- MgSeO (R3): HSE06@PBE calculated lowest direct band-gap energy E_dir 2.483 eV
- KMgScN2 (P-4m2), +2.4% uniaxial strain along [001], other dimensions held: GW (G₀W₀@PBE) calculated lowest direct band-gap energy E_dir 3.304 eV
- Na2TaNbO6 (#146), +2% biaxial strain in the (0001) plane, other dimensions held: DFT (PBE) calculated lowest direct band-gap energy E_dir 2.529 eV
- GaAlN2 (Pmn21): HSE06@PBE calculated lowest direct band-gap energy E_dir 4.029 eV
- NaMgBO3 (#15): GLLB-SC calculated lowest direct band-gap energy E_dir 7.263 eV
- chalcopyrite ZnSnP2: WC calculated lowest direct band-gap energy E_dir 0.778 eV [experimental value: band gap = 1.45 eV (chalcopyrite, 300 K, direct, undoped)]
- GaB5N4P2 (#38), at 1.5 GPa: PBE+D3(BJ) calculated lowest direct band-gap energy E_dir 0.818 eV
- Ga2Al2PAs3 (Cm): GW (G₀W₀@PBE) calculated lowest direct band-gap energy E_dir 1.893 eV
- PbGeSi14 (#111): HSE06 hybrid DFT calculated lowest direct band-gap energy E_dir 0.535 eV
- Si2GeO6 (#21), +2.25% biaxial strain in the (001) plane, other dimensions held: HSE06@PBE calculated lowest direct band-gap energy E_dir 6.369 eV
- HfSSe (#156): GW (G₀W₀@LDA) calculated lowest direct band-gap energy E_dir 2.259 eV
- α-Ge3N4: DFT (PBEsol) calculated lowest direct band-gap energy E_dir 2.277 eV